crystal  space group  system  theory  net spin moment [μB per atom]
chromium phosphide  I41md  lattice fixed to that of VP  HSEsol  0.67